DFT results

formula, space group, system, method, ∫(ρ↑ − ρ↓) dV over the atom's Voronoi cell [electrons]
monoclinic hafnium(IV) oxide, P21/c, "Pd at the Hf position (Pd(Hf)), charge +2, spin 1, about C1 symmetry, nucleus: Hf with 7 O at 2.02 to 2.28 Å, 4.11 Å from the atom with the most spin", r2SCAN on HSE06 geometries, -0.011